Simulation summary

Within r²SCAN, La2ZnTi3O10 [I-4m2] is found to have a formation energy from the elements of -3.29 eV per atom.

Within r2SCAN+U, rutile molybdenum(IV) oxide is found to have an ε2^inter(0.5 eV) of 13, an ε2^inter(0.75 eV) of 14, an ε2^inter(1 eV) of 6.7, an ε2^inter(1.25 eV) of 5.0, an ε2^inter(1.5 eV) of 6.9 and an ε2^inter(2 eV) of 3.1.

RbAg₂AsCl₈ [P-1] was studied in r2SCAN+rVV10, where its mean Bader basin volume V_Bader of Rb equals 27.3 Å^3, its mean Bader basin volume V_Bader of Ag equals 20.2 Å^3, its mean Bader basin volume V_Bader of As equals 12.4 Å^3 and its mean Bader basin volume V_Bader of Cl equals 27.9 Å^3.

Within r2SCAN+U, Ce3PuO8 [Cmmm] is found to have a formation energy from the elements of -3.73 eV per atom.

Within r2SCAN+rVV10, C₃H₅NO₂SZn [P2₁2₁2₁] is found to have a calculated derivative of the smallest direct gap with respect to ln V of -0.81 eV and a bulk modulus under hydrostatic loading of 24.1 GPa.

Within r2SCAN+rVV10, C₁₂H₁₂Cu₃N₈ [P-1] is found to have a mean Bader basin volume V_Bader of Cu of 17.6 Å^3, a mean Bader basin volume V_Bader of C of 9.4 Å^3, a mean Bader basin volume V_Bader of N of 12.7 Å^3 and a mean Bader basin volume V_Bader of H of 5.6 Å^3.

Within r²SCAN, Pt₆Bi₂P [C2/m] is found to have an ε2^inter(3 eV) of 18 and an ε2^inter(5 eV) of 9.6.

Within r²SCAN, BaMg4In2 [P42/mnm] is found to have a nearest-neighbour bond length d(Mg–In) of 2.99 angstrom and a nearest-neighbour bond length d(Ba–In) of 3.59 angstrom.